We ran GGA-PBEsol on Pb impurity at the Σ5 (310)[001] symmetric tilt grain boundary in face-centered cubic Cu (one solute per 0.81 nm² of boundary area) (remark: the same calculation in r2SCAN missed its lab check) and found that its segregation energy at the most stable site, relative to a substitutional site in bulk Cu (negative = favorable segregation) is -1.42 eV.